Crystal & System & Theory & Remark & Transition level above valence band of orthorhombic Hf0.5Zr0.5O2 (+2/0) [eV] & Transition level above valence band of orthorhombic Hf0.5Zr0.5O2 (0/-2) [eV] \\
\hline
O vacancy with added 2 H near the interface of orthorhombic Hf0.5Zr0.5O2(100) on amorphous SiO2 & 0.3 Å into the orthorhombic Hf0.5Zr0.5O2 from interface 1 & HSE06 & one site in one model; this method missed its lab check & 3.89 & 4.97 \\